DFT results

crystal  symmetry  system  method  remark  result
quartz (silicon(IV) oxide)  P3₂21  nitrogen on the oxygen site complexed with gallium on the silicon site (N_O–Ga_Si), charge +1, spin 1/2, about C1 symmetry, nucleus: O with 1 N at 1.33 Å and 1 Si at 1.73 Å, 1.33 Å from the atom with the most spin  HSE06  -  isotropic ¹⁷O hyperfine coupling a -32.7 MHz; axial ¹⁷O hyperfine coupling b (A∥ = a + 2b) -49.5 MHz; quadrupole coupling eQVzz/h of ¹⁷O -13.1 MHz; field-gradient asymmetry η 0.43; net spin on the atom (in its Voronoi cell) 0.268 electrons; net s spin on the atom (in its PAW sphere) 0.005 electrons
corundum (aluminum(III) oxide)  -  nitrogen in an interstitial position (Nᵢ), charge +2, spin 1/2, about C1 symmetry, nucleus: O with 4 Al at 1.87 to 1.93 Å, 2.28 Å from the atom with the most spin  r²SCAN on HSE06 geometries  a lower, rearranged state exists; in a test radical the isotropic part was over 25% off the all-electron value  isotropic ¹⁷O hyperfine coupling a -11.9 MHz; axial ¹⁷O hyperfine coupling b (A∥ = a + 2b) -7.14 MHz
bixbyite diindium trioxide  -  interstitial oxygen complexed with silicon on the indium site (Oᵢ–Si_In), charge 0, spin 1/2, on the In site with 6 O at a mean 2.19 Å, about C1 symmetry, nucleus: O with 4 In at 2.14 to 2.28 Å, 2.6 Å from the atom with the most spin  HSE06  this charge is never the stable one  isotropic ¹⁷O hyperfine coupling a -8.52 MHz; axial ¹⁷O hyperfine coupling b (A∥ = a + 2b) -5.20 MHz; quadrupole coupling eQVzz/h of ¹⁷O 2.06 MHz; field-gradient asymmetry η 0.40; net spin on the atom (in its Voronoi cell) 0.027 electrons; net s spin on the atom (in its PAW sphere) 0.001 electrons
monoclinic hafnium(IV) oxide  P2₁/c  chromium on the hafnium site (Cr_Hf), charge +1, spin 1/2, about C1 symmetry, nucleus: O with 1 Cr at 2.07 Å and 3 Hf at 2.17 to 2.29 Å, 2.07 Å from the atom with the most spin  DD-PBE0 on HSE06 geometries  -  isotropic ¹⁷O hyperfine coupling a 0.77 MHz; axial ¹⁷O hyperfine coupling b (A∥ = a + 2b) 3.69 MHz; quadrupole coupling eQVzz/h of ¹⁷O -2.82 MHz; net spin on the atom (in its Voronoi cell) -0.003 electrons
HfSiO₄ (hafnium(IV) silicate)  I4₁/amd  phosphorus on the silicon site (P_Si), charge -2, spin 1/2, about C1 symmetry, nucleus: O with 1 Si at 1.67 Å and 2 Hf at 2.10 to 2.12 Å, 2.72 Å from the atom with the most spin  HSE06  this charge is never the stable one  isotropic ¹⁷O hyperfine coupling a -17.5 MHz; axial ¹⁷O hyperfine coupling b (A∥ = a + 2b) -1.98 MHz; quadrupole coupling eQVzz/h of ¹⁷O -2.35 MHz; field-gradient asymmetry η 0.44; net spin on the atom (in its Voronoi cell) 0.014 electrons; net s spin on the atom (in its PAW sphere) 0.002 electrons
wurtzite zinc monoxide  P6₃mc  vacancy on the zinc sublattice complexed with indium on the zinc site (V_Zn–In_Zn), charge +1, spin 1, about Cs symmetry, nucleus: O with 3 Zn at 2.00 to 2.02 Å, with the most spin, mean of 2 alike  HSE06  -  isotropic ¹⁷O hyperfine coupling a -27.2 MHz; axial ¹⁷O hyperfine coupling b (A∥ = a + 2b) -63.4 MHz; quadrupole coupling eQVzz/h of ¹⁷O -13.4 MHz; field-gradient asymmetry η 0.01; net spin on the atom (in its Voronoi cell) 0.869 electrons; net s spin on the atom (in its PAW sphere) 0.013 electrons
β-trisilicon tetranitride  -  oxygen in an interstitial position (Oᵢ), charge +1, spin 1/2, about C1 symmetry, nucleus: O with 1 N at 1.30 Å and 1 Si at 1.66 Å, part of the defect, 1.3 Å from the atom with the most spin  PBEsol on HSE06 geometries  -  isotropic ¹⁷O hyperfine coupling a -43.9 MHz; axial ¹⁷O hyperfine coupling b (A∥ = a + 2b) -36.2 MHz; quadrupole coupling eQVzz/h of ¹⁷O -11.1 MHz; net spin on the atom (in its Voronoi cell) 0.205 electrons
rutile (titanium(IV) oxide)  -  hydrogen in an interstitial position complexed with hydrogen in an interstitial position (Hᵢ–Hᵢ), charge 0, spin 1, about C1 symmetry, nucleus: O with 3 Ti at 1.89 to 2.04 Å and 1 H at 2.02 Å, 5.73 Å from the atom with the most spin  HSE06  -  isotropic ¹⁷O hyperfine coupling a 2.93 MHz; axial ¹⁷O hyperfine coupling b (A∥ = a + 2b) -1.38 MHz; quadrupole coupling eQVzz/h of ¹⁷O -1.22 MHz; field-gradient asymmetry η 0.64; net spin on the atom (in its Voronoi cell) 0.014 electrons; net s spin on the atom (in its PAW sphere) -0.001 electrons
m-zirconium(IV) oxide  -  oxygen divacancy (V_O–V_O), charge +1, spin 1/2, on the O site with 4 Zr at a mean 2.21 Å and the O site with 3 Zr at a mean 2.09 Å, about C1 symmetry, nucleus: O with 4 Zr at 2.12 to 2.34 Å, 4.43 Å from the atom with the most spin  DD-PBE0 on HSE06 geometries  -  isotropic ¹⁷O hyperfine coupling a -6.90 MHz; axial ¹⁷O hyperfine coupling b (A∥ = a + 2b) -4.16 MHz; quadrupole coupling eQVzz/h of ¹⁷O 0.53 MHz; net spin on the atom (in its Voronoi cell) 0.066 electrons
HfZrO4  Pc  interstitial O next to interstitial O, polar orthorhombic phase, Hf and Zr in alternate (001) planes, charge +1, spin 1/2, about C1 symmetry, nucleus: O with 2 Zr at 2.07 to 2.18 Å and 1 Hf at 2.08 Å, 2.64 Å from the atom with the most spin  HSE06  this charge is never the stable one  isotropic ¹⁷O hyperfine coupling a -5.21 MHz; axial ¹⁷O hyperfine coupling b (A∥ = a + 2b) -3.77 MHz; quadrupole coupling eQVzz/h of ¹⁷O 2.28 MHz; field-gradient asymmetry η 0.21; net spin on the atom (in its Voronoi cell) 0.020 electrons; net s spin on the atom (in its PAW sphere) 0.001 electrons
InGaZnO4  P2/m  Al on Ga's site next to Zn on Ga's site, Ga and Zn ordered in rows, charge 0, spin 1/2, about Cs symmetry, nucleus: O with 1 Al at 1.88 Å and 3 In at 2.23 to 2.27 Å, 2.6 Å from the atom with the most spin  PBEsol on HSE06 geometries  -  isotropic ¹⁷O hyperfine coupling a -1.05 MHz; axial ¹⁷O hyperfine coupling b (A∥ = a + 2b) -7.05 MHz; quadrupole coupling eQVzz/h of ¹⁷O -0.71 MHz; net spin on the atom (in its Voronoi cell) 0.044 electrons
beta-Ga2O3  C2/m  vacancy of Ga, charge +1, spin 1, on the Ga site with 4 O at a mean 1.84 Å, about C1 symmetry, nucleus: O with 1 O at 1.31 Å and 1 Ga at 2.17 Å, 6.56 Å from the atom with the most spin  HSE06  a lower, rearranged state exists; the state is in doubt  isotropic ¹⁷O hyperfine coupling a -26.0 MHz; axial ¹⁷O hyperfine coupling b (A∥ = a + 2b) -50.2 MHz; quadrupole coupling eQVzz/h of ¹⁷O 15.9 MHz; field-gradient asymmetry η 0.80; net spin on the atom (in its Voronoi cell) 0.581 electrons; net s spin on the atom (in its PAW sphere) 0.010 electrons
sinoite (disilicon dinitride oxide)  -  vacancy on the nitrogen sublattice (V_N), charge +2, spin 1/2, about C1 symmetry, nucleus: O with 2 Si at 1.59 to 1.65 Å, 1.59 Å from the atom with the most spin  HSE06  this charge is never the stable one  isotropic ¹⁷O hyperfine coupling a -27.8 MHz; axial ¹⁷O hyperfine coupling b (A∥ = a + 2b) -7.27 MHz; quadrupole coupling eQVzz/h of ¹⁷O -5.60 MHz; field-gradient asymmetry η 0.28; net spin on the atom (in its Voronoi cell) 0.045 electrons; net s spin on the atom (in its PAW sphere) 0.003 electrons
A-lanthanum sesquioxide  -  fluorine on the oxygen site (F_O), charge 0, spin 1/2, on the O site with 6 La at a mean 2.73 Å, about C3v symmetry, nucleus: O with 4 La at 2.32 to 2.38 Å, 2.37 Å from the atom with the most spin, mean of 3 alike  HSE06  this charge is never the stable one; the defect's images may have set the spin's place  isotropic ¹⁷O hyperfine coupling a -1.11 MHz; axial ¹⁷O hyperfine coupling b (A∥ = a + 2b) -3.24 MHz; quadrupole coupling eQVzz/h of ¹⁷O 1.00 MHz; field-gradient asymmetry η 0.44; net spin on the atom (in its Voronoi cell) 0.064 electrons; net p spin on the atom (in its PAW sphere) 0.011 electrons